According to r²SCAN+rVV10, tetragonal YTe₂ (P4/nmm, #129) has a highest mode slope of 4.0 cm-1/GPa, a highest mode Gruneisen parameter of 1.52, a least Gruneisen parameter of modes from 50 cm-1 of 1.0 and a bulk modulus of 65 GPa.
At the r2SCAN meta-GGA level, rhombohedral KZnB₃H₁₂ (R3, #146) shows a highest polar longitudinal frequency of 2563 cm-1.
According to r2SCAN meta-GGA, Lu15YO24 (C2) has a volume of 14.0 Å³/atom.
At the HSE06 hybrid DFT level, monoclinic CdCu₂SiTe₂S₂ (C2, #5) shows an electronic permittivity of 7.65, a refractive index of 2.77, a birefringence of 0.095, a reflectance below the gap of 0.220 and an electronic polarisability of 30.6 Å³ per formula unit.